| Crystal | System | Theory | Remark | Result |
|---|---|---|---|---|
| fluorite CoSi2(110) with one adsorbed H atom per cell | 120 Å² surface cell | r2SCAN + Boltzmann transport | this method missed its lab check on pure metals; the bare face reconstructs in this cell | 1 − p, with p the Fuchs specularity parameter (0 for specular reflection) 0.473; one surface's contribution to (ρ − ρ_0)d in a thick film, averaged over all current directions 8.20 μΩ cm nm; Δρ·d per surface, thick-film limit, I ∥ [1-10] 6.40 μΩ cm nm; Δρ·d per surface, thick-film limit, I ∥ [001] 10.06 μΩ cm nm; diffuse scattering cross-section per defect, σ_diff 20.7 Å²; rise in ρd above the clean-surface value, normalised to one defect per nm² 3.60 μΩ cm nm |
| the transition state in the aqueous cleavage of the In-P bond of In(OH)2(H2O)-PH2 (a cluster model of InP) by water | no further explicit waters, etchant at 1 mol/L, hydrolysis; at this point: In-O forms, In-P breaks and H transfer | B3LYP-D4/C-PCM | - | indium–phosphorus separation along the bond to the leaving group 3.155 Å; modulus of the imaginary frequency ω_i 1418 cm⁻¹; indium–oxygen separation along the forming bond 2.265 Å; angle between the incoming and leaving groups at the reaction center 157 deg |
| O-precovered Ru(0001) (0.25 ML, hcp sites, 2×2) | surface Ru atom (bonded to O and 9 Ru, and to B of the adsorbate; 1.2 Å below the adsorbate-free surface's top heavy atom) beside reacted BH3 (split into BH2 (on O and Ru) and H (on Ru)), coverage 0.99 × 10¹⁴ cm⁻² | PBEsol ΔSCF on r2SCAN+rVV10 geometries | its lab check passed, but had no case like this; other products may be lower | E_B(Ru 3d5/2) (E_F = 0, calibrated to one experimental line) 280.06 eV; ΔBE(Ru 3d5/2) vs. the substrate peak 0.07 eV |
| OH-terminated amorphous HfO2 (6.7 OH nm⁻²) | full inhibitor layer of ethanol (bound by EtOH + OH* → C2H5O* + H2O), grafting density 5.9 molecules/nm², 1.19 nm² simulation cell | ωB97M-V//r2SCAN+rVV10 | r2SCAN+rVV10 missed its lab check on layers' densities and losses; one patch of a glass that a learned potential made | mean energy of reaction per molecule -0.16 eV; ΔE_rxn for re-adsorbing the most weakly bound molecule -0.01 eV |